{"compound": "amorphous TiO2 with 4.1 OH per nm²", "system": "MoO2Cl2 adsorbed on a full inhibitor layer of trimethoxy(propyl)silane (bound by Si(nPr)(OMe)3 + H* → SiC5H13O2* + CH4O; 2.0 per nm²), less one molecule per cell,, 1.46 nm² cell, gas at 10 Pa", "method": "transition-state theory on r2SCAN+rVV10", "remark": "not checked against measurements; one patch of a glass that a learned potential made; with estimated vibrations", "log10 of the equilibrium fractional coverage by the intact molecule at 400 °C, ignoring reactions": -4.1}
{"compound": "reaction between Al(CH3)3 and Co(tmeda)Cl2 giving Al(CH3)3Cl and Co(tmeda)Cl on the Al/Co-terminated (110) facet of CoAl (all species adsorbed)", "system": "tmeda: tetramethylethylenediamine", "method": "harmonic transition-state theory on RPBE//rev-vdW-DF2", "remark": "may include the slab's own magnetism; the program warned about an electronic state; only an estimate, as no saddle converged; further bonds break past the saddle", "log10 k_fwd (s⁻¹ per site, unit coverages) at 200 °C": -12.8, "log10 k_fwd (s⁻¹ per site, unit coverages) at 300 °C": -8.4, "log10 k_fwd (s⁻¹ per site, unit coverages) at 400 °C": -5.3}
{"compound": "gas-phase reaction CH2CHCHCCCH2 → CH2CHCCCCH + H2", "method": "CCSD(T)//PBE0-D3(BJ)", "remark": "the same calculation in ωB97M-V missed its lab check on main-group barriers", "enthalpy of activation at 298 K for a single step [kJ mol⁻¹]": 336.6}
{"compound": "Rh on free-standing 1L h-BN with an H-passivated single-ring hexavacancy, one H on each of its 6 edge atoms", "method": "r2SCAN+rVV10", "remark": "not checked against measurements; leaving the opening costs more", "cross-layer diffusion barrier from the global-minimum site [eV]": 0.94}